{"formula": "Si3N4/Al0.25Ga0.75N structure with polar interfaces", "case": "mean line of the regular Al atoms inside the Al0.25Ga0.75N in a stack", "xc": "r2SCAN ΔSCF on HSE06 geometries", "remark": "one small model of the interface", "Al 2p core-level binding energy with respect to the valence band maximum of Al0.25Ga0.75N, calibrated against one experimental line [eV]": 71.99}
{"formula": "amorphous Al2O3 between TiN(001) electrodes with 5.2 more O per nm²", "case": "Al atom (bonded to 5 O at 1.84 to 1.94 Å and 1 N at 2.11 Å; 2.0 Å into the amorphous Al2O3 from the electrode's outer plane) in a stack", "xc": "PBEsol ΔSCF on r2SCAN geometries", "remark": "atoms' shifts narrowly missed their lab check; one small model of the interface; the stack has a lower, rebuilt form; the oxide's binding energies are probably too high", "binding energy of the aluminum 2p core level from the Fermi energy, calibrated using one experimental line [eV]": 74.32}
{"formula": "amorphous HfO2 between Ti3AlC(001) electrodes", "case": "Al atom (bonded to 8 Ti at 2.65 to 2.92 Å and 1 Hf at 3.13 Å; in the electrode's outer plane) in a stack", "xc": "r2SCAN ΔSCF", "remark": "atoms' shifts narrowly missed their lab check; one small model of the interface; the stack's own moments are left out", "binding energy of the aluminum 2p core level from the Fermi energy, calibrated using one experimental line [eV]": 71.78}
{"formula": "amorphous Al2O3 film between (111)-oriented platinum electrodes", "case": "Al atom (bonded to 3 O at 1.80 to 1.86 Å and 2 Pt at 2.45 to 2.83 Å; 2.2 Å into the amorphous Al2O3 from the electrode's outer plane) in a stack", "xc": "PBEsol ΔSCF on r2SCAN geometries", "remark": "atoms' shifts narrowly missed their lab check; one small model of the interface; the oxide's binding energies are probably too high", "binding energy of the aluminum 2p core level from the Fermi energy, calibrated using one experimental line [eV]": 73.72}
{"formula": "(010)-oriented monoclinic HfO2 between two (001)-oriented TiN electrodes with O added at an areal density of 3.7 nm⁻²", "case": "added Al atom (bonded to 5 O at 1.84 to 1.98 Å; 2.4 Å into the monoclinic HfO2(010) from the electrode's outer plane) at Al on N's site (2.4 Å into the monoclinic HfO2(010) from the electrode's outer plane) in a stack", "xc": "r2SCAN ΔSCF", "remark": "atoms' shifts narrowly missed their lab check; one small model of the interface; includes a wider rearrangement of the stack; atoms move off their sites; the oxide's binding energies are probably too high", "binding energy of the aluminum 2p core level from the Fermi energy, calibrated using one experimental line [eV]": 75.28}
{"formula": "amorphous Al2O3 on amorphous Si3N4", "case": "mean line of the regular Al atoms inside the amorphous Al2O3 in a stack", "xc": "PBEsol ΔSCF on HSE06 geometries", "remark": "one small model of the interface", "ECL(Al 2p) − E_VBM(a-Si3N4) on a binding-energy scale calibrated to one measured line [eV]": 75.08}
{"formula": "orthorhombic Hf0.5Zr0.5O2 between TiN(111) electrodes", "case": "added Al atom (bonded to 2 N at 1.98 to 2.29 Å, 2 Ti at 2.98 to 3.10 Å and 2 Zr at 2.99 to 3.12 Å; in the electrode's outer plane that the polarization points towards) at Al on Ti's site (in the electrode's outer plane that the polarization points towards) in a stack", "xc": "r2SCAN ΔSCF", "remark": "atoms' shifts narrowly missed their lab check; one small model of the interface; includes a wider rearrangement of the stack; atoms move off their sites; the stack's own moments are left out; the oxide's binding energies are probably too high", "binding energy of the aluminum 2p core level from the Fermi energy, calibrated using one experimental line [eV]": 73.28}
{"formula": "amorphous Al2O3 film between (0001)-oriented ruthenium electrodes", "case": "Al atom (bonded to 5 O at 1.80 to 1.91 Å; 3.9 Å into the amorphous Al2O3 from the electrode's outer plane) in a stack", "xc": "PBEsol ΔSCF on r2SCAN geometries", "remark": "atoms' shifts narrowly missed their lab check; one small model of the interface; the stack has a lower, rebuilt form; the oxide's binding energies are probably too high", "binding energy of the aluminum 2p core level from the Fermi energy, calibrated using one experimental line [eV]": 74.44}
{"formula": "amorphous InGa3Zn2O8 with an amorphous Al2O3 overlayer", "case": "mean line of the regular Al atoms inside the amorphous Al2O3 in a stack", "xc": "PBEsol ΔSCF on HSE06 geometries", "remark": "one small model of the interface", "ECL(Al 2p) − E_VBM(a-InGa3Zn2O8) on a binding-energy scale calibrated to one measured line [eV]": 72.80}
{"formula": "(010)-oriented monoclinic ZrO2 between two (001)-oriented TiN electrodes with O added at an areal density of 5.5 nm⁻²", "case": "added Al atom (bonded to 6 O at 1.82 to 2.08 Å; 2.0 Å into the monoclinic ZrO2(010) from the electrode's outer plane) at Al on N's site (2.0 Å into the monoclinic ZrO2(010) from the electrode's outer plane) in a stack", "xc": "PBEsol ΔSCF on r2SCAN geometries", "remark": "atoms' shifts narrowly missed their lab check; one small model of the interface; includes a wider rearrangement of the stack; atoms move off their sites; the oxide's binding energies are probably too high", "binding energy of the aluminum 2p core level from the Fermi energy, calibrated using one experimental line [eV]": 74.64}
{"formula": "amorphous Al2O3 film between (110)-oriented tungsten electrodes", "case": "Al atom (bonded to 3 O at 1.82 to 1.95 Å and 4 W at 2.71 to 3.21 Å; 2.2 Å into the amorphous Al2O3 from the electrode's outer plane) in a stack", "xc": "r2SCAN ΔSCF", "remark": "atoms' shifts narrowly missed their lab check; one small model of the interface; the stack has a lower, rebuilt form; the oxide's binding energies are probably too high", "binding energy of the aluminum 2p core level from the Fermi energy, calibrated using one experimental line [eV]": 73.62}
{"formula": "Al2O3 on 4H-SiC(0001)", "case": "mean line of the regular Al atoms inside the amorphous Al2O3 in a stack", "xc": "r2SCAN ΔSCF on HSE06 geometries", "remark": "one small model of the interface", "binding-energy separation between the Al 2p core level and the 4H-SiC VBM (calibrated with one measured line) [eV]": 74.46}
{"formula": "orthorhombic Hf0.5Zr0.5O2(100) on amorphous Al2O3", "case": "mean line of the regular Al atoms inside the amorphous Al2O3 in a stack", "xc": "PBEsol ΔSCF on HSE06 geometries", "remark": "one small model of the interface; the alloy is an ordered stand-in", "core-level Al 2p binding energy (from the valence band maximum of orthorhombic Hf0.5Zr0.5O2, calibrated to one measured line) [eV]": 72.55}
{"formula": "amorphous Al2O3 layer between (001)-oriented TaN electrodes with an additional 4.8 oxygen atoms per square nanometre", "case": "mean line of the regular Al atoms 3 to 5.5 Å from the metal in the amorphous Al2O3 in a stack", "xc": "r2SCAN ΔSCF", "remark": "one small model of the interface; the stack has a lower, rebuilt form; the oxide's binding energies are probably too high", "binding energy of the aluminum 2p core level from the Fermi energy, calibrated using one experimental line [eV]": 75.40}
{"formula": "amorphous Al2O3 between Mo(110) electrodes with 6.2 more O per nm²", "case": "Al atom (bonded to 4 O at 1.77 to 1.79 Å; 3.2 Å into the amorphous Al2O3 from the electrode's outer plane) in a stack", "xc": "r2SCAN ΔSCF", "remark": "atoms' shifts narrowly missed their lab check; one small model of the interface; the stack has a lower, rebuilt form; the oxide's binding energies are probably too high", "binding energy of the aluminum 2p core level from the Fermi energy, calibrated using one experimental line [eV]": 75.51}
{"formula": "HfO2/SiO2 doped with Al on (001)-oriented Si", "case": "Al atom (bonded to 4 O at 1.73 to 1.82 Å; 0.9 Å into the amorphous HfO2 from the SiO2/HfO2 interface nearest the channel's lower face) in a stack", "xc": "r2SCAN ΔSCF on HSE06 geometries", "remark": "atoms' shifts narrowly missed their lab check; one small model of the interface; a final state kept from drawing electrons into an empty level", "Si-VBM-referenced Al 2p binding energy Eb with single-line calibration to experiment [eV]": 75.90}